First-principles data

## substitutional La_Hf in a Mo(110)/m-HfO2(010)/Mo(110) stack with 5.6 excess O atoms per nm², within the monoclinic HfO2 layer, d = 8.0 Å from the electrode's outermost plane, interface 1, 7 O neighbours, 9.4×10¹³ cm^-2
hybrid DFT (HSE06) results
remark: one site in one model; a hybrid's energy for a metal is a doubtful reference; not checked against measurements
formation energy at the electrode's Fermi level (against double hcp La and hcp Hf): 1.11 eV